Simulation summary

Calculations on SrY2Se4 in Pnma with r2SCAN+rVV10 yield a lattice thermal conductivity in its best direction at 300 K by the Boltzmann equation in r2SCAN of 3.37 W/(m K).
Calculations on ordered MgTe₀.₅Se₀.₅ in #160 with DD-r2SCANH with spin-orbit coupling yield an excess of the least direct gap over the band gap by DD-r2SCANH of 0.00 eV.
With optB86b-vdW, we obtain for Nb₂PtTe₆ in #12 an energy of formation of -0.4 eV/atom.
With HSE06, we obtain for Si(CN2)2 in Pn-3m a volume of 21 Å³/atom.